Simulation summary

## atomic Pd adsorbed on the Si-terminated (001) facet of PdSi (structure type MnP), lowest-energy termination, no surface reconstruction
RPBE + transition-state theory with r2SCAN vibrations results
remark: the same calculation in r2SCAN missed its lab check on pure metals' adatoms; its lowest form is 2 × Si vacancy plus 2 × Si adatom plus Pd adatom; a lower path may exist; a lower form of the defect may exist; may depend on the cell's size; this ideal face wouldn't be stable in equilibrium
log10 of the defect's own diffusion coefficient in cm²/s at 300 °C (across [010]): -14.8